Relaxed structures from a DFT study of the gas-phase ligand exchange GaF3 + SiH2I2 → GaF2I + SiH2FI

They can include metastable forms and fragments. Learned potentials proposed many of the starting structures.

The products' complex (3 F, 1 Ga, 2 H, 2 I and 1 Si atoms, singlet), relaxed in ωB97X-D3(BJ):
9
pbc="F F F"
Ga 1.634 0.734 0.016
F -2.736 -1.126 -0.807
F 0.304 0.214 1.152
F 1.642 2.479 -0.122
I 3.703 -0.548 0.124
Si -1.498 -0.574 0.065
H -2.009 0.659 0.668
H -1.037 -1.75 0.808
I -0.004 -0.088 -1.905

The reactants' complex (3 F, 1 Ga, 2 H, 2 I and 1 Si atoms, singlet), relaxed in ωB97X-D3(BJ):
9
pbc="F F F"
Ga 1.313 1.346 0.532
F 0.759 2.726 1.451
F 0.531 1.095 -1.043
F 3.001 0.901 0.625
I 0.01 -0.737 1.618
Si -1.098 -1.065 -0.579
H -0.06 -1.429 -1.549
H -1.917 0.122 -0.845
I -2.539 -2.959 -0.211
